DFT results

We ran WC on HgAlTeI (space group P3m1) and found that its hole conductivity effective mass (directional harmonic mean) is 0.854 m0.
We ran r²SCAN on CsTlSnCl5Br (space group Imm2) (remark: doubtful) and found that its hole conductivity effective mass (directional harmonic mean) is 1.401 m0.